DFT results

InGaAl2Se6 (R3) / PET-MAD-S 1.6 (machine-learned potential) / lowest zone-center optical phonon frequency (negative if imaginary): 73.00 cm⁻¹
Mg3P2 (Pn-3m) / DFT (PBEsol) / lowest zone-center optical phonon frequency (negative if imaginary): -40.63 cm⁻¹ / refractive index difference n$_e$ − n$_o$: 0.000
CuAu-ordered GaAlN$_2$ (P$\bar{4}$m2), +2% biaxial strain parallel to (001), zero out-of-plane strain / DFT (PBE) / lowest zone-center optical phonon frequency (negative if imaginary): 249.8 cm⁻¹
Na3Bi (Fm-3m) / DFT (PBEsol) / lowest zone-center optical phonon frequency (negative if imaginary): 77.41 cm⁻¹
RuPb$_2$TaO$_6$ (Fm$\bar{3}$m) / PET-OMat-S (machine-learned potential) / lowest zone-center optical phonon frequency (negative if imaginary): -97.66 cm⁻¹
sodium rhenate(VII) (I4$_1$/a), under biaxial strain of +1.2% in the (001) plane / DFT (PBEsol) / lowest zone-center optical phonon frequency (negative if imaginary): 78.11 cm⁻¹
Zr$_2$Ni$_8$AgGa (R3m) / SevenNet-l3i5 (machine-learned potential) / lowest zone-center optical phonon frequency (negative if imaginary): 47.15 cm⁻¹
wurtzite indium mononitride / DFT (PBE) / lowest zone-center optical phonon frequency (negative if imaginary): 83.46 cm⁻¹